First-principles data

HSE06 run on monoclinic HfO2 [P21/c], Lu on Hf's site next to Si on Hf's site finished: E_bind (positive means attraction) for E_F = E_v + E_g/2 = 0.36 eV, E_bind (positive means attraction) for neutral pair from neutral constituents = 0.85 eV